- Sr3Ga2Se6 (C2/c): r²SCAN+rVV10 ΔHf -1.59 eV atom⁻¹
- TiBe₅ (P6/mmm): r²SCAN ΔHf -0.22 eV atom⁻¹